1. (110) HfTiMnRh surface [P4mm], film thickness 4.4 Å: r2SCAN+SOC (remark: doubtful) work function φ 4.09 eV
2. Co3NiO8 [R-3m], sheet, 2 layers: DFT-LDA work function φ 7.88 eV
3. (110) VCo₈ surface [I4/mmm], film thickness 20.9 Å: GGA-PBEsol (remark: doubtful) work function φ 4.74 eV
4. (11-20) ordered MnCoSi₀.₅Ge₀.₅ surface [P-6m2], film thickness 4.0 Å: GGA-PBEsol work function φ 4.70 eV
5. (11-20) Ti₂AlC surface [R3m], film thickness 7.6 Å: GGA-PBEsol work function φ 3.16 eV
6. (110) HfTa₃Si₂ surface [Fmm2], film thickness 8.8 Å: AM05 work function φ 3.64 eV
7. AgCuAu2Sn2 [Immm], (100) surface, 4.0 Å film: GGA-PBEsol (remark: doubtful) work function φ 4.13 eV
8. (110) HfIr₈ surface [I4/mmm], film thickness 11.6 Å: r²SCAN work function φ 5.24 eV
9. (010) Zr₄Zn₂S surface [C2/m], film thickness 9.4 Å: HSE work function φ 3.28 eV
10. BaSrAl2 [Cmcm], (110) surface, 8.8 Å film: HSE work function φ 2.73 eV
11. (001) BaIr₂ surface [P4₃32], film thickness 8.4 Å: DFT-LDA work function φ 2.75 eV
12. (010) MnFe₅Co₂ surface [Cmm2], film thickness 5.9 Å: GGA-PBEsol (remark: doubtful: the cells may be in different spin or electronic states, so their differences needn't come from the stated change) work function φ 5.04 eV
13. (110) YbB₆ surface [Pm-3m], film thickness 14.5 Å: r²SCAN work function φ 5.25 eV; vs lab value: YbB6 (Pm-3m): work function 3.13 eV (Richardson constant 2.5 A/cm2K2)
14. ZrCd [P4/nmm], (110) surface, 4.3 Å film: HISS work function φ 3.62 eV
15. (010) YbPtGe surface [Pnma], film thickness 6.5 Å: SCAN+rVV10 work function φ 4.05 eV
16. (100) ZrFe₄Si₂ surface [P4₂/mnm], film thickness 10.3 Å: r²SCAN (remark: doubtful) work function φ 4.52 eV